Within r2SCAN+rVV10, Cu2ZnSnO4 (C2/c) is found to have a density ρ of 6.36 g/cm^3, a ΔE vs. competing phases of 48 meV atom⁻¹ and a cohesive energy E_c of 4.40 eV/atom.
Within r2SCAN meta-GGA, ScGa3O6 (R3) is found to have a density ρ of 5.73 g/cm^3, a ΔE vs. competing phases of 48 meV atom⁻¹ and a cohesive energy E_c of 5.44 eV/atom.
CaPd5C3 (P1) was studied in r2SCAN meta-GGA, where its density ρ equals 7.97 g/cm^3, its ΔE vs. competing phases equals 72 meV atom⁻¹, its cohesive energy E_c equals 5.23 eV/atom and its electronic density of states at the Fermi level N(E_F) equals 0.73 per eV per atom.
Within r2SCAN+U, MnSnVO6 (P2/c) is found to have a density ρ of 5.58 g/cm^3 and a ΔE vs. competing phases of 33 meV atom⁻¹.
RbLuSb2O7 (Imma) was studied in r2SCAN meta-GGA, where its density ρ equals 7.00 g/cm^3, its ΔE vs. competing phases equals 64 meV atom⁻¹ and its cohesive energy E_c equals 4.88 eV/atom.
LiV8O12 (Cc) was studied in r2SCAN+U, where its density ρ equals 4.51 g/cm^3 and its ΔE vs. competing phases equals 16 meV atom⁻¹.
CaHfSe3 (Pnma) was studied in r2SCAN meta-GGA, where its density ρ equals 6.11 g/cm^3 and its cohesive energy E_c equals 4.99 eV/atom.
ScIn5O4 (P-3m1) was studied in r2SCAN meta-GGA, where its density ρ equals 6.47 g/cm^3, its ΔE vs. competing phases equals 132 meV atom⁻¹, its cohesive energy E_c equals 4.34 eV/atom and its electronic density of states at the Fermi level N(E_F) equals 0.19 per eV per atom.
Ti13Ga3B20 (Pmmm) was studied in r2SCAN meta-GGA, where its density ρ equals 5.03 g/cm^3, its ΔE vs. competing phases equals 50 meV atom⁻¹, its cohesive energy E_c equals 6.33 eV/atom and its electronic density of states at the Fermi level N(E_F) equals 0.25 per eV per atom.
Within r2SCAN+rVV10, Ti2AuZnSb3 (Aem2) is found to have a density ρ of 8.56 g/cm^3, a ΔE vs. competing phases of 53 meV atom⁻¹, a cohesive energy E_c of 3.76 eV/atom and an electronic density of states at the Fermi level N(E_F) of 0.18 per eV per atom.
SrC3 (C2/m) was studied in r2SCAN+rVV10, where its density ρ equals 3.87 g/cm^3, its ΔE vs. competing phases equals 63 meV atom⁻¹, its cohesive energy E_c equals 6.34 eV/atom and its electronic density of states at the Fermi level N(E_F) equals 0.15 per eV per atom.
Within r2SCAN+rVV10, Au4MoTe4 (P1) is found to have a density ρ of 10.74 g/cm^3, a ΔE vs. competing phases of 73 meV atom⁻¹, a cohesive energy E_c of 3.54 eV/atom and an electronic density of states at the Fermi level N(E_F) of 0.22 per eV per atom.